{"compound": "gas-phase ligand-exchange reaction PtH(CH3)(CO)2 + SiH4 → PtH2(CO)2 + SiH3CH3", "method": "PBE0-D3(BJ) on a saddle from the learned potential OrbMol-v2", "remark": "not checked against measurements; DFT didn't confirm this saddle", "electronic energy of the transition state for step 2 of 2 on the singlet pathway relative to the separated reactants [kJ/mol]": 111.2}
{"compound": "S diffusion along the Σ11 [1-10] symmetric tilt boundary with a (113) boundary plane in fcc Ir", "method": "GGA-PBEsol", "remark": "the same calculation in r2SCAN missed its lab check", "relative stability of substitutional S (energy above the lowest-energy S state there) [eV]": 0.00, "energy of substitutional S paired with an Ir-site vacancy, relative to the lowest-energy S state there [eV]": 0.77, "energy difference between the S interstitial or interstitialcy and the most stable state of S there [eV]": 1.33}
{"compound": "Ru(C2H5)Cp(CO)2 adsorbed on Ru(10-15) precovered with 4.1 C2H5 per nm²", "system": "in-plane cell area 1.69 nm²", "method": "rev-vdW-DF2", "remark": "this method missed its lab check on clean surfaces; it binds differently on the clean surface", "change in adsorption energy relative to the clean surface (positive = weaker binding) [eV]": 1.47}
{"compound": "reaction SiN(C(CH3)(NCH(CH3)2))(CH(CH3)2)* → iPr-amd* + Si* on Co/Si-terminated CoSi2(110)", "system": "iPr-amd: N,N'-diisopropylacetamidinate", "method": "rev-vdW-DF2", "remark": "this method missed its lab check", "E_TS − E_IS, with the adsorbed reactant as initial state [eV]": 0.93}
{"compound": "a-InGaZnO4 terminated by OH at an areal density of 6.9 nm⁻²", "system": "band of the symmetric Mo-O stretch of O bonded to Mo (one mode per cell) at the reacting site before the step O-MoO2Cl* + H2O → O-MoO2(OH)* + HCl (earlier: MoO2Cl2 binds at O-H and loses Cl as HCl), in-plane cell area of 1.2 nm²", "method": "r2SCAN+rVV10", "remark": "one small patch, and a learned potential made the glass", "average length of the bonds undergoing the stretching vibration [Å]": 1.700, "Cartesian force constant of the bonded pair projected onto the bond axis [eV/Å²]": 45.0}
{"compound": "InMe3 adsorbed on bare monoclinic WO3(001)", "system": "coverage 0.92 per nm², reacted: split into InC2H6 (on O) and CH3 (on O), 1 In-C bond opened", "method": "rev-vdW-DF2//r2SCAN+rVV10", "remark": "not checked against measurements; electrons probably enter the slab's conduction band, so it's sensitive to the cell and method; other products may be lower", "energy change on reactive adsorption of the gas-phase molecule (negative if exothermic) [eV]": -2.12}
{"compound": "a shorted capacitor of polar (Pca21) Hf0.5Zr0.5O2 (001) between O-ended IrO2(100) electrodes", "system": "8 cation planes thick, ordered alloy, rutile IrO2 strained to fit the film, abrupt single-domain model, polarization counted from cubic fluorite, with 1 O removed for each outermost cation at its top interface, polarized toward the top interface", "method": "RPBE on r2SCAN+rVV10 geometries", "remark": "the same calculation in HSE06 missed its lab check; some inner layers became tetragonal or distorted; an electrode reconstructed", "E_C − E_F at the interface that the polarisation points away from [eV]": 3.21, "E_C − E_F at the interface that the polarisation points towards [eV]": 1.46, "E_F − E_V at the interface that the polarisation points away from [eV]": 0.94, "hole Schottky barrier height with polarization pointing toward the interface [eV]": 2.70}
{"compound": "Ga7AlAs8", "space_group": "F-43m", "system": "Ge on Al's site, an ordered alloy, in the growth that favours it most, with chemical potentials relative to the elements of -0.05 eV for Ge and -1.18 eV for Al", "method": "r2SCAN with HSE06 band edges + a hydrogenic model with r2SCAN's band mass", "remark": "not checked against measurements", "E_form at the VBM (q = 0) [eV]": 1.06}
{"compound": "bare monoclinic HfO2(-111)", "system": "band of the Hf-N stretch of N bonded to two C and Hf (mixed with the torsion of CH3 bonded to N; one mode per cell) at the reacting site after the step SiMe2(NMe2)2 → SiMe2(NMe2)* + NMe2*, 1.3 nm² cell", "method": "GGA-PBEsol", "remark": "not checked against measurements; the product may have lower forms; less sure, as it couples to atoms that were held", "IR intensity per cell with the field normal to the surface [km/mol]": 3.0}
{"compound": "rearranged form of amorphous Al2O3 with OH, then modified (OH replaced by Cl: 5.4 per nm²)", "system": "recoil ejection of AlCl from the surface, kick along the outward normal to the group fragment of 1 Al and 1 Cl as a whole with ligands that it shared with its neighbours, which has 3 Al-O and 1 Cl-Al bonds to the surface and whose Al lies 3.80 Å below the highest atom, 1.11 nm² cell at 0 K, one trajectory after a recoil of 28.84 eV", "method": "r2SCAN molecular dynamics", "remark": "a learned potential made the glass", "force pulling the fragment of 1 Al and 1 Cl back (at 47.98 fs) [eV/Å]": 2.02, "force pulling the fragment of 1 Al and 1 Cl back (at 56.17 fs) [eV/Å]": 1.70, "force pulling the fragment of 1 Al and 1 Cl back (at 64.92 fs) [eV/Å]": 1.14, "force pulling the fragment of 1 Al and 1 Cl back (at 73.92 fs) [eV/Å]": 0.72, "force pulling the fragment of 1 Al and 1 Cl back (at 84.36 fs) [eV/Å]": 0.46, "force pulling the fragment of 1 Al and 1 Cl back (at 94.08 fs) [eV/Å]": 0.33}
{"compound": "CH3CH2I(ads) → C2H5(ads) + I(ads) on Rh(111) with 1.3 nm⁻² of preadsorbed hexafluoroacetylacetonate", "system": "1.57 nm² cell, hfac: hexafluoroacetylacetonate", "method": "RPBE//rev-vdW-DF2", "remark": "not checked against measurements", "energy of reaction with all species adsorbed separately [eV]": -0.98}
{"compound": "cubic GaAs (gallium arsenide)", "space_group": "F-43m, #216", "system": "interstitial O atom at the As-type core of a perfect 60-degree dislocation, Burgers vector 1/2⟨110⟩, line along ⟨110⟩, glide plane (111), core structure: glide set, with a 5/7 ring and a single period, one defect per 16.0 Å of line", "method": "r²SCAN", "remark": "not checked against measurements", "ε(+2/0) − E_VBM,bulk at the core [eV]": 0.44}
{"compound": "amorphous Ga-Zn oxide (Ga:Zn = 5:1)", "system": "O atom (neighbours Ga at 1.84 Å (which has 4 O), Zn at 2.04 Å (3 O), Zn at 2.06 Å (4 O), Zn at 2.10 Å (5 O); 2.65 Å from the defect) at an O vacancy (charge 0; the missing O was bonded to 1 Ga and 2 Zn; nearest metals Ga at 1.5 Å, Zn at 1.6 Å, Zn at 2.5 Å, Ga at 3.2 Å and Ga at 3.5 Å), 1 eV broadening, energy scale calibrated to ZnO's measured peak", "method": "r2SCAN with a full core hole", "remark": "not checked against measurements; a learned potential made the glass", "O K-edge absorption intensity at the top of peak 1 of 5 (as a cross section) [Mb]": 1.05, "oxygen K-edge photoabsorption cross section at peak 2 of 5 [Mb]": 1.04, "σ_peak (O K-edge XAS, peak 3 of 5) [Mb]": 0.76, "O K-edge NEXAFS peak height (absolute cross section, 4th of 5 peaks) [Mb]": 0.64, "O K-edge NEXAFS peak height (absolute cross section, 5th of 5 peaks) [Mb]": 0.36}
{"compound": "wurtzite gallium nitride", "system": "Li substitutional on Ga next to a Sc substitutional on Ga, charge 0, spin 1, about Cs symmetry, nucleus: Ga with 4 N at 1.89 to 1.97 Å, 3.29 Å from the atom with the most spin, mean of 2 alike", "method": "DD-PBE0 on HSE06 geometries", "⁶⁹Ga quadrupolar coupling constant C_Q [MHz]": -14.0, "spin-up minus spin-down electron count in the atom's Voronoi cell [electrons]": -0.001}
{"compound": "interstitial O at the coincidence interface of Si-terminated CoSi2(111) with N-terminated wurtzite AlN(000-1)", "system": "most stable interstitial site that displaces no host atom, one solute atom per 1.10 nm², matched at 9:13 surface cells, rotated by 13.9°, AlN strained by 0.7% and 0.7%", "method": "r²SCAN", "remark": "not checked against measurements; an idealized interface, with no sites tried inside the AlN; a lower, rearranged form isn't counted; may not be fully relaxed", "segregation energy relative to an interstitial site in bulk CoSi2 (negative = favourable) [eV]": -2.17}
{"compound": "isolated N adatom on Zn(0001)", "method": "r2SCAN+rVV10", "closest Zn separation at the energetically most favourable adsorption site [Å]": 1.86, "adatom height at the lowest-energy site, relative to the outermost atom of the clean surface [Å]": 1.35, "Bader charge at the lowest-energy site [e]": -1.32, "absolute Hirshfeld spin moment of the adatom at its most stable site [μ_B]": 0.00, "energy in the hcp hollow less that in the fcc hollow [eV]": -0.300}
{"compound": "amorphous In-Ga-Zn oxide (In:Ga:Zn = 2:3:1)", "system": "O atom (neighbours Ga at 1.94 Å (which has 5 O), Zn at 1.99 Å (4 O), In at 2.15 Å (6 O)), defect-free, quenched sample 5, 1 eV broadening, energy scale calibrated to ZnO's measured peak", "method": "LAK with a full core hole on r2SCAN geometries", "remark": "not checked against measurements; a learned potential made the glass", "O K-edge absorption intensity at the top of peak 1 of 2 (as a cross section) [Mb]": 0.86, "oxygen K-edge photoabsorption cross section at peak 2 of 2 [Mb]": 0.73}
{"compound": "Si-Si cleavage reaction between F⁻(aq) and the Si(SiH3)F2-SiH3 cluster model of silicon", "system": "with 1 more explicit water and 1 M etchant, adduct-forming associative path", "method": "r2SCAN-D4/SMD//B3LYP-D4", "remark": "this method missed its lab check; no saddle was found, so a constrained structure stands in for it; with so few waters the separated reactants lie too high, so the etchant seems too reactive", "G(TS3) − ΣG(isolated reactants) for Si–O bond making with H transfer at 25 °C [kJ/mol]": 10.0}
{"compound": "cubic OsSi (osmium monosilicide)", "space_group": "Pm-3m, #221", "system": "freestanding 0.83-nm-thick (110)-oriented thin film, 4-atomic-layer-thick film", "method": "RPBE on rescaled r2SCAN geometries", "DOS at E_F [states/(eV atom)]": 0.429}
{"compound": "hexagonal Ti2AlC", "space_group": "P63/mmc, #194", "system": "Cl_i diffusion, transport along [001], the axis of lowest mobility", "method": "PBEsol + harmonic transition-state theory on rescaled r2SCAN geometries and vibrations", "remark": "not checked against measurements; one saddle of the network is mostly a move of host atoms, with an assumed prefactor; a lower path may have been missed; most of the impurity would be trapped at vacancies, so a measured diffusivity would be lower", "log10 diffusivity (m²/s, T = 100 °C)": -69.4, "log10 diffusivity (m²/s, T = 400 °C)": -41.0, "log10 diffusivity (m²/s, T = 800 °C)": -27.9, "Arrhenius activation energy E_a of diffusion at 400 °C [eV]": 4.70, "log10 of the diffusion pre-exponential factor D_0 (m²/s) at 400 °C": -5.8}
{"compound": "Mn segregated to the coincidence interface between Ru(0001) and O-terminated alpha-quartz SiO2(0001)", "system": "one solute atom per 0.82 nm², with SiO2 strained -0.9% and -0.9% to fit a 13:4 surface-cell match at 13.9° rotation", "method": "RPBE", "remark": "not checked against measurements; an idealized interface, with no sites tried inside the SiO2", "lowest segregation energy, referenced to a substitutional site in bulk Ru (negative values favour segregation) [eV]": -1.02}
{"compound": "InP (space group F-43m) doped with Sb to 1.2×10²¹ cm⁻³ (6.25% substitution of P)", "system": "ordered neutral dopants, r2SCAN+rVV10 lattice parameters of the pristine host, spin-orbit coupling neglected", "method": "r²SCAN", "remark": "not checked against measurements", "zone-folding-corrected conduction-band group velocity relative to the undoped band's, at the Fermi level that one electron per dopant would give": 1.01, "spectral weight of the unfolded conduction band at the level corresponding to one electron per dopant [%]": 90, "projection of the conduction band onto Sb atoms at the Fermi energy for one electron per dopant atom [%]": 1.4, "conduction-band character from the original atom on the dopant site before substitution, at the one-electron-per-dopant Fermi level [%]": 2.6}
{"compound": "cubic PtAl2 (platinum dialuminide)", "space_group": "Fm-3m, #225", "system": "freestanding 1.08-nm-thick (100)-oriented thin film, 7 atomic layers thick, Al-terminated top and bottom, current in the [001] direction at 300 K", "method": "PBEsol on rescaled r2SCAN geometries", "remark": "not checked against measurements", "width-normalized ballistic conductance at ΔE_F = -0.2 eV [G₀/nm]": 11.0, "width-normalized ballistic conductance at ΔE_F = -0.1 eV [G₀/nm]": 11.0, "width-normalized ballistic conductance at ΔE_F = +0.1 eV [G₀/nm]": 9.66, "width-normalized ballistic conductance at ΔE_F = +0.2 eV [G₀/nm]": 10.8}
{"compound": "β-Si3N4 (0001) surface without adsorbates", "system": "reacted Ta(NMe2)5 (split into C8H23N4Ta (on N and Si), H (on N) and C2H6N (on Si)), adsorption density 0.67 nm⁻²", "method": "r2SCAN on r2SCAN+rVV10 geometries", "remark": "the surface is metastable, as it has a lower form; other products may be lower", "vacuum-level shift upon adsorption (vs. the adsorbate-free surface) [eV]": -1.85}
{"compound": "aqueous conversion of [Sn(C2HO4)(H2O)3]⁺ (roughly square pyramidal, singlet, ligand bound by 2 carboxyl O, protonated at carboxyl O) to [Sn(C2HO4)(H2O)4]⁺ (pentagonal pyramidal, singlet, ligand bound by 2 carboxyl O, protonated at carboxyl O)", "system": "balanced by liquid water; ligand, in any protonation state: oxalate", "method": "ωB97M-V/SMD//B3LYP-D4 with no outer waters", "remark": "not checked against measurements", "ΔG° at 25 °C [kJ/mol]": 7.1}
{"compound": "amorphous Ga-Zn oxide (Ga:Zn = 1:1)", "system": "Zn atom (bonded to 5 O at 1.96 to 2.21 Å), defect-free, quenched sample 8", "method": "r2SCAN with semicore states", "remark": "such values missed their lab check; a learned potential made the glass", "QCC C_Q for Zn-67 [MHz]": -24.5}
{"compound": "(0001)-oriented wurtzite AlN between shorted (110)-oriented tungsten electrodes", "system": "8 cation planes thick, bcc W strained to fit the film, abrupt single-domain model, polarized from bottom to top, with one N vacancy in the layer of cation plane 5 from the bottom, one per 42 Å², neutral cell", "method": "r2SCAN+rVV10", "remark": "not checked against measurements", "post-relaxation distance from the vacant lattice site to the closest Al [Å]": 1.92}
{"compound": "gas-phase oxidative addition Rh(C2H4)2(acac) + H2S -> RhH(C2H4)2(acac)(SH) (acac = acetylacetonate)", "system": "acac: acetylacetonate", "method": "PBE0-D3(BJ)//ωB97X-D3(BJ)", "remark": "the same calculation in ωB97M-V missed its lab check on activation energies", "activation enthalpy at 298 K relative to the separated reactants on the singlet surface [kJ/mol]": 54.6}
{"compound": "BeTe", "space_group": "F-43m", "system": "in shear on (111) along [11-2], other stresses relaxed", "method": "r²SCAN", "strain normal to the shear plane at 1.4% shear strain [%]": 0.0, "strain normal to the shear plane at 3.5% shear strain [%]": 0.0, "strain normal to the shear plane at 7% shear strain [%]": 0.1, "strain normal to the shear plane at 10.5% shear strain [%]": 0.2, "strain normal to the shear plane at 14% shear strain [%]": 0.4, "strain normal to the shear plane at 17.5% shear strain [%]": 0.5}
{"compound": "gas-phase dissociative ionization e⁻ + GeMe3(dmp) → GeMe3⁺ + dmp + 2 e⁻", "system": "dmp: 3-dimethylaminopropyl", "method": "ωB97M-V//ωB97X-D3(BJ)", "remark": "not checked against measurements", "thermodynamic energy threshold E_thr at 0 K [eV]": 9.57}
{"compound": "V_S–Zn_Sn defect complex in free-standing 1L 1T-SnS2", "method": "HSE", "remark": "such values missed their lab check", "(0/-1) level relative to the valence band maximum [eV]": 2.62, "(0/-1) level's depth below the conduction band minimum [eV]": -0.10, "CTL (0/-1) w.r.t. vacuum [eV]": -4.82, "(-1/-2) level relative to the valence band maximum [eV]": 2.90, "(-1/-2) level's depth below the conduction band minimum [eV]": -0.38, "CTL (-1/-2) w.r.t. vacuum [eV]": -4.54}
{"compound": "dimerized Ge(100)-(2×1) with one terminal Ge-H bond per dimer atom", "system": "etch step (*Ge)2GeBr2 + Br2(g) → (*Ge)GeBr3 + *GeBr (Br2 breaking the Ge-Ge back bond; once the site has reacted with 1 HBr), simulation cell of 1.28 nm²", "method": "r2SCAN+rVV10", "remark": "not checked against measurements", "reaction energy from separated reactants to product [eV]": -1.18, "ΔE_rxn (separated reactants → product, best site found) [eV]": -1.42}